Computed values

a free-standing (101) film of 8 cation layers cut from polar orthorhombic (Pca21) ZrO2, polar axis c, at +3% biaxial strain, with 1 × (OH⁻ added on the positive face and H⁺ added on the negative face) per 39 Å² cell by HSE06 on r²SCAN+rVV10 geometries (remark: this method missed its lab check; sensitive to the arrangement of H; the k-mesh can miss a band edge) → ionisation potential from the bulk valence band maximum at the positively polarised face 8.27 eV, bulk-referenced IP on the negative side of the polarization 6.49 eV
unsupported 4-cation-layer (101) slab cleaved from ferroelectric o-Hf0.5Zr0.5O2 (Pca21), polar axis c, Hf and Zr in alternate planes, with 1 × (F⁻ added on the positive face and O replaced by F on the negative face) per 37 Å² cell by one-shot HSE06 on r²SCAN+rVV10 orbitals and geometries (remark: this method missed its lab check; the k-mesh can miss a band edge) → ionisation potential from the bulk valence band maximum at the positively polarised face 7.96 eV, bulk-referenced IP on the negative side of the polarization 8.89 eV
a free-standing (110) film of 6 cation layers cut from tetragonal (P42/nmc) HfO2, indexed on a 3.6 × 3.6 × 5.2 Å cell, with 1 × (O added as a peroxide) on each face per 26 Å² cell by one-shot HSE06 on r²SCAN+rVV10 orbitals and geometries (remark: this method missed its lab check; it may have no barrier to the lower form; only metastable; the k-mesh can miss a band edge) → mean bulk-based ionization potential (IP) of the top and bottom surfaces 8.71 eV